Q: What does vdW-DF2 give for SF4 adsorbed on bare Ir(111) (coverage 0.98 per nm², intact) (remark: at best metastable, as a reacted form is lower in r2SCAN+rVV10)?
A: The shortest S(adsorbate)-Ir(surface) bond length is 2.35 angstrom.